Computed values

MoN2Zr in P-3m1 by SevenNet-l3i5 (machine-learned potential) -> Voigt–Reuss–Hill shear modulus 86.46 GPa, Hill-averaged Young's modulus 238.6 GPa, second-order elastic constant C11 408.3 GPa, second-order elastic constant C12 236.4 GPa, second-order elastic constant C13 320.9 GPa, second-order elastic constant C33 486.9 GPa
CP2Sr2Y2 in P-6m2 by PET-MAD-S 1.6 (machine-learned potential) -> Voigt–Reuss–Hill shear modulus 23.70 GPa, Hill-averaged Young's modulus 62.20 GPa, second-order elastic constant C11 98.42 GPa, second-order elastic constant C12 56.15 GPa, second-order elastic constant C13 25.02 GPa, second-order elastic constant C33 93.29 GPa